crystal	space group	case	functional	remark	result
Na2TiO3	C2/c	-	HSE12s	-	calculated E_g (direct) 5.885 eV
CaLa2CoBi	P2/m	Sr substituting for La, 1 in 12	r²SCAN+SOC	-	DOS within ~0.4 eV of E_F 0.549 states/eV per atom
KTl2AgH4	Imm2	-	DFT-PBEsol	doubtful: two programs disagree under PBEsol	index of refraction at 589 nm 3.951
Ni5Ga6	Immm	-	DFT-HSE06	-	calculated band gap 0.0 eV
HfZrAg	I4mm	(1 1 0) surface, thickness t = 4.5 Å	PET-OMat-S (machine-learned potential)	-	surface energy 1.5 J/m^2
NaIBr3	P-1	-	TM	-	m_h* (harmonic average over directions) 1.547 mₑ
BeP2	C2/c	(001) surface, 7.5 Å film	HISS	-	conduction band minimum below the vacuum level 3.4 eV
SrPtZn	P4/nmm	-	DFT-HSE06	doubtful: it includes the strain energy of another functional's geometry	E_f -0.7 eV per atom
SrGaF5	C2/c	-	SevenNet-l3i5 (machine-learned potential)	-	compression modulus 69 GPa
Ba2O	P4/nmm	(1 0 0) surface, thickness t = 10.1 Å	DFT-HSE06	doubtful: it includes the strain energy of another functional's geometry	surface energy 0.2 J/m^2
VSi2O6	C2/c	-	DFT-PBEsol	-	E_f -2.6 eV per atom
La2Au2Ga	P4/mbm	(1 0 0) surface, thickness t = 15.7 Å	DFT-r2SCAN	-	DOS within ~0.2 eV of E_F 0.803 states/eV per atom
CoAgAl2	Cmme	-	WC	-	V/N 14 Å³/atom
CaCoS2O8	C2/m	neutral Cu interstitial, 36-atom cell	DFT-r2SCAN	-	calculated largest gap near E_F 1.649 eV; calculated gap between the highest occupied and lowest unoccupied levels 0.000 eV
wilkmanite (Ni3Se4)	-	(0 0 1) surface, thickness t = 10.5 Å	PET-OMAD-S (machine-learned potential)	-	surface energy 1.1 J/m^2
Ta2Pt2Se5Te3	P3m1	point defect Br(Se) (site 5 of 5), substitution level 1/20	r²SCAN+D3(BJ)	-	substitution energy 0.1 eV
La2Pt6Zn	-	(0001) film, about 12 Å thick (on the ordered crystal's own axes)	DFT-HSE06	-	calculated band gap 0.0 eV
PdTe	R3m	(11-20) surface, thickness t = 22.1 Å	r²SCAN+rVV10	-	work function Φ 5.0 eV
Ru2CoNi2Al5	P4/mmm	-	PBEsol+SOC	-	magnetic moment 0.0 Bohr magnetons per atom
Zn6S5Se	R3	-	HLE17	-	calculated band gap 3.0 eV
TaMo3ReS10	Cm	-	HSE06+D3(BJ)	-	calculated band gap 0.5 eV
SrCaNI	R-3m	(11-20) surface, thickness t = 5.8 Å	DFT-HSE06	-	calculated band gap 1.2 eV
TiFe2Si	Fm-3m	(1 1 0) surface, thickness t = 4.0 Å	DFT (LDA)	-	magnetic moment 0.3 Bohr magnetons per atom
B2 CoFe	Pm-3m	Sb substituting for Fe, 1 in 16	DFT-PBEsol	-	lattice parameter a 2.820 Å; mean distance between the dopant and its 8 nearest neighbours 2.516 Å; relative variation of the volume per atom 2.014 %